Simulation summary

[GGA-PBEsol] monoclinic Zr2HfN3 (space group C2/m): N(E) within ~0.4 eV of EF = 0.315 states/eV per atom